Computed values

At the PBE level, La2YAlO6 (P3m1) shows a V/N of 14.2 A^3/atom.

According to rev-vdW-DF2, hexagonal MoVP$_{2}$Cl$_{2}$ (P$\bar{6}$m2) has a V/N of 16.8 A^3/atom.